We ran r2SCAN+D4 on Bi16Se3 (space group R-3m) and found that its shear modulus of elasticity is 14 GPa and its Young's modulus is 37 GPa. When double perovskite Ba2MnMoO6 (space group Fm-3m) is calculated with r2SCAN+U, the shear modulus of elasticity is 68 GPa and the Young's modulus is 175 GPa. We ran DFT (r2SCAN) on Pd3Ge2 (space group Pnma) and found that its shear modulus of elasticity is 50 GPa and its Young's modulus is 136 GPa. We ran DFT (r2SCAN) on PrPtSi (space group I41md) and found that its shear modulus of elasticity is 43 GPa and its Young's modulus is 114 GPa.